DFT results

Cu2TiTe3 in Imm2 by r2SCAN (remark: doubtful) → electron effective mass 0.79 m0
La2Ni3P4 in P-4m2 by r2SCAN → calculated density 6.397 g/cm3, ⟨d_NN⟩ 2.450 Å, unit-cell parameter a 4.032 Å, c-axis lattice parameter 9.226 Å, avg. NN distance at the La site (15 neighbors) 3.109 Å
Al2PSb in Pmc2_1 by HSE06 → calculated band-gap energy 1.46 eV
Fe3Si in Fm-3m by HSE06 (remark: doubtful) → lowest ω_opt(Γ) (< 0 if imaginary) 227.0 cm⁻¹
GaAlAsSb in P3m1 by LDA → calculated E_g^dir 0.327 eV
ZrTiAu8 in P4/m by N12 → mean atomic volume 17.3 Å³ per atom
Cd4ZnS2Te3 in R3m by r2SCAN+rVV10 → enthalpy of formation -0.61 eV/atom
Ti2PdAl3 in R-3m by MS1 → magnetic moment 0.38 μB/atom
Zr2HgI2Br2 in C2/m by PET-OMAD-S (machine-learned potential) → lowest ω_opt(Γ) (< 0 if imaginary) 10.09 cm⁻¹
Ga2Se3 in I4_1md, +2.4% biaxial strain in the (001) plane, other dimensions held by HSE06 → calculated band-gap energy 2.65 eV; vs experimental value: unstrained Ga2Se3 (β, Cc): band gap 2.04 eV (77 K, indirect, electroabsorption)
Ti4CuGaN2 in P-6m2 by PET-OMat-S (machine-learned potential) → bulk elastic modulus 146 GPa
NiPdIn4 in P4/mmm by SevenNet-0 (machine-learned potential) (remark: without LO-TO splitting) → maximum zone-center phonon frequency (no LO-TO splitting) 159 cm⁻¹
Ag2B2TeS2Se in C2, +2.4% biaxial strain in the (001) plane by HSE06 → calculated E_g^dir 2.297 eV
Mg2ZnPb3Se3Te3 in P31m by mTASK → hole eff. mass (directional harmonic avg.) 0.600 m0
ScAuSn in P6_3mc by optPBE-vdW → calculated band-gap energy 0.00 eV
Mn2FeNi in Pmm2, at 4 GPa by PBEsol → DOS within ~0.2 eV of E_F 1.135 states/eV per atom, mean Fermi speed 2.229 10⁵ m/s
NiV in Pm-3m by r2SCAN+rVV10 → mean atomic volume 12.3 Å³ per atom
Hf3ZrCN3 in Pm-3m, +0.8% biaxial strain in the (110) plane by PBEsol → lowest ω_opt(Γ) (< 0 if imaginary) 148.4 cm⁻¹
AgGaAl5 in P4/mmm by rev-vdW-DF2 (remark: doubtful: it includes the strain energy of another functional's geometry) → enthalpy of formation 0.05 eV/atom
La2Rh in R-3m by SevenNet-0 (machine-learned potential) → mean atomic volume 31.3 Å³ per atom
LuCu2GaS4 in I-4 by r2SCAN (remark: doubtful) → hole eff. mass (directional harmonic avg.) 1.805 m0
Ti6InGaN2 in Fm-3m by LDA → DOS within ~0.4 eV of E_F 1.046 states/eV per atom, frequency of the highest optical mode at Γ in the computed cell 654.9 cm⁻¹
ZrSiC2 in P3m1 by PBEsol → mean atomic volume 13.1 Å³ per atom
CsClF in I4/mmm by SevenNet-0 (machine-learned potential) → isotropic shear modulus μ (Hill approximation) 4.01 GPa, VRH Young's modulus 11.01 GPa, C11 20.08 GPa, C12 10.27 GPa, C13 9.29 GPa, C33 32.26 GPa